{"compound": "H/Si0.5Ge0.5(100)-(2×1) with two H per dimer, one on each atom", "system": "surface Si atom (bonded to Si and 2 Ge, and to Si of the adsorbate; 0.1 Å below the adsorbate-free surface's top heavy atom) beside the adsorbed product of the step Si-H* + SiCl4 → Si-SiCl3* + HCl, 0.82 nm⁻² coverage", "method": "r2SCAN ΔSCF on r2SCAN+rVV10 geometries", "remark": "its lab check passed, but had no case like this; one random arrangement of the alloy; the product may have lower forms", "Si 2p3/2 core-level binding energy (CLBE, from the surface's pre-adsorption vacuum level, aligned to one measured peak) [eV]": 104.08, "Si 2p3/2 core-level shift with respect to the substrate line [eV]": 0.13, "Si 2p3/2 core-level shift excluding final-state screening, relative to the same line of the substrate [eV]": 0.03, "relaxation contribution to the Si 2p3/2 chemical shift with respect to the substrate peak [eV]": 0.10}
{"compound": "(101)-oriented α-cristobalite SiO2 with a single-silanol surface concentration of 4.9 × 10¹⁴ cm⁻²", "system": "Si atom (in C3H9O4Si; bonded to 2 O and C, and to O of the surface) of the adsorbed product of the step O-SiMe2(OMe)* + O3 → O-SiMe(OMe)(OOOMe)* (earlier: SiMe2(OMe)2 binds at O-H and loses OMe as MeOH), 0.61 nm⁻² coverage", "method": "PBEsol ΔSCF on r2SCAN+rVV10 geometries", "remark": "its lab check passed, but had no case like this; the product may have lower forms", "Si 2p3/2 core-level binding energy (CLBE, from the surface's pre-adsorption vacuum level, aligned to one measured peak) [eV]": 107.96, "Si 2p3/2 core-level shift with respect to the substrate line [eV]": -0.44}
{"compound": "hydroxylated α-Al2O3(1-102), with 4.1 terminal OH and 4.1 bridging OH per nm²", "system": "Si atom (in ClH2Si; bonded to 2 H and Cl, and to O of the surface) of reacted SiH2Cl2 (split into ClH2Si (on O) and Cl (on Al)), coverage 0.82 per nm²", "method": "PBEsol ΔSCF on r2SCAN+rVV10 geometries", "remark": "its lab check passed, but had no case like this; other products may be lower", "Si 2p3/2 core-level binding energy (CLBE, from the surface's pre-adsorption vacuum level, aligned to one measured peak) [eV]": 107.99}
{"compound": "bare β-Si3N4(10-10)", "system": "surface Si atom (bonded to 3 N, and to N of the adsorbate; 0.4 Å above the adsorbate-free surface's top heavy atom; one of 2 alike) beside intact adsorbed Hf(NMe2)4, coverage 0.76 per nm²", "method": "r2SCAN ΔSCF on r2SCAN+rVV10 geometries", "remark": "its lab check passed, but had no case like this; at best metastable, as a reacted form is lower; a bond of the surface opens", "Si 2p3/2 core-level binding energy (CLBE, from the surface's pre-adsorption vacuum level, aligned to one measured peak) [eV]": 107.96, "Si 2p3/2 core-level shift with respect to the substrate line [eV]": 0.57, "Si 2p3/2 core-level shift excluding final-state screening, relative to the same line of the substrate [eV]": 0.58, "relaxation contribution to the Si 2p3/2 chemical shift with respect to the substrate peak [eV]": -0.01}
{"compound": "bare CoSi2(111), ending in a Si-Co-Si trilayer", "system": "surface Si atom (bonded to H, 3 Co and 3 Si, and to Si of the adsorbate; 0.1 Å below the adsorbate-free surface's top heavy atom) beside intact adsorbed SiH3, coverage 0.91 per nm²", "method": "r2SCAN ΔSCF on r2SCAN+rVV10 geometries", "remark": "its lab check passed, but had no case like this", "Si 2p3/2 binding energy (referenced to the Fermi level, calibrated to one measured line) [eV]": 99.45, "Si 2p3/2 core-level shift with respect to the substrate line [eV]": 0.06, "Si 2p3/2 core-level shift excluding final-state screening, relative to the same line of the substrate [eV]": 0.03, "relaxation contribution to the Si 2p3/2 chemical shift with respect to the substrate peak [eV]": 0.03}
{"compound": "bare Al(111)", "system": "Si atom (in Cl5Si2; bonded to 3 Cl and Si) of reacted Si2Cl6 (split into Cl5Si2 (on Al) and Cl (on Al)), coverage 0.91 per nm²", "method": "PBEsol ΔSCF on r2SCAN+rVV10 geometries", "remark": "its lab check passed, but had no case like this; other products may be lower; a charge-transfer final state, so the main line may lie higher", "Si 2p3/2 binding energy (referenced to the Fermi level, calibrated to one measured line) [eV]": 102.24}
{"compound": "Si(110), with one H on each top Si atom", "system": "surface Si atom (bonded to 2 Si, and to 2 O of the adsorbate; 0.9 Å above the adsorbate-free surface's top heavy atom) beside intact adsorbed RuO4, coverage 0.80 per nm²", "method": "HSE06 ΔSCF on r2SCAN+rVV10 geometries", "remark": "its lab check passed, but had no case like this; at best metastable, as a reacted form is lower; a bond of the surface opens", "Si 2p3/2 core-level binding energy (CLBE, from the surface's pre-adsorption vacuum level, aligned to one measured peak) [eV]": 105.61, "Si 2p3/2 core-level shift with respect to the substrate line [eV]": 1.65}
{"compound": "4H-SiC(000-1) surface with each topmost C atom capped by one H atom", "system": "surface Si atom (bonded to 3 C, and to O of the adsorbate; 0.5 Å below the adsorbate-free surface's top heavy atom) beside adsorbed atomic O, 1.02 nm⁻² coverage", "method": "HSE06 ΔSCF on r2SCAN+rVV10 geometries", "remark": "at best metastable, as a reacted form is lower; a bond of the surface opens", "Si 2p3/2 core-level binding energy (CLBE, from the surface's pre-adsorption vacuum level, aligned to one measured peak) [eV]": 103.91, "Si 2p3/2 core-level shift with respect to the substrate line [eV]": 0.46}
{"compound": "bare NiSi(010), in the setting Pnma, whose b is the shortest axis", "system": "surface Si atom (bonded to 4 Ni and Si, and to Al of the adsorbate; 0.1 Å above the adsorbate-free surface's top heavy atom) beside intact adsorbed AlHMe2, coverage 0.89 per nm²", "method": "RPBE ΔSCF on r2SCAN+rVV10 geometries", "remark": "its lab check passed, but had no case like this; the thin slab distorts; the surface is metastable, as it has a lower form; partly dissociated, with a bond stretched by over 18%; at best metastable, as a reacted form is lower", "Si 2p3/2 binding energy (referenced to the Fermi level, calibrated to one measured line) [eV]": 98.86, "Si 2p3/2 core-level shift with respect to the substrate line [eV]": -0.82}
{"compound": "clean Co(0001) surface", "system": "Si atom (bonded to 3 Co of the surface) of reacted SiI4 (split into Si (on Co) and 4 × I (on Co)), 1.19 nm⁻² coverage", "method": "r2SCAN ΔSCF on r2SCAN+rVV10 geometries", "remark": "its lab check passed, but had no case like this; other products may be lower", "Si 2p3/2 binding energy (referenced to the Fermi level, calibrated to one measured line) [eV]": 98.91}
{"compound": "hydroxylated m-HfO2(-111) slab with 2.3 singly coordinated and 2.3 bridge-bonded OH groups per nm² of surface", "system": "Si atom (in C2H6ClSi; bonded to 2 C and Cl, and to O of the surface) of reacted SiMe2Cl2 (split into C2H6ClSi (on Hf and O) and Cl (on Hf)), 0.76 nm⁻² coverage", "method": "HSE06 ΔSCF on r2SCAN+rVV10 geometries", "remark": "its lab check passed, but had no case like this; other products may be lower", "Si 2p3/2 core-level binding energy (CLBE, from the surface's pre-adsorption vacuum level, aligned to one measured peak) [eV]": 106.70}
{"compound": "clean (-111) face of ZrO2 in the monoclinic phase", "system": "Si atom (bonded to 3 H and N, and to O of the surface) of intact adsorbed trisilylamine, 0.75 nm⁻² coverage", "method": "r2SCAN ΔSCF on r2SCAN+rVV10 geometries", "remark": "its lab check passed, but had no case like this; at best metastable, as a reacted form is lower", "Si 2p3/2 core-level binding energy (CLBE, from the surface's pre-adsorption vacuum level, aligned to one measured peak) [eV]": 105.70}
{"compound": "hydroxylated wurtzite ZnO(10-10) with 3.0 terminal OH, 3.0 bridging OH and 3.0 H2O per nm²", "system": "Si atom (in C4H12NSi; bonded to 2 H and N, and to O of the surface) of the adsorbed product of the step O-H* + SiH2(NEt2)2 → O-SiH2(NEt2)* + HNEt2, 0.75 nm⁻² coverage", "method": "r2SCAN ΔSCF on r2SCAN+rVV10 geometries", "remark": "its lab check passed, but had no case like this; the product may have lower forms", "Si 2p3/2 core-level binding energy (CLBE, from the surface's pre-adsorption vacuum level, aligned to one measured peak) [eV]": 105.45}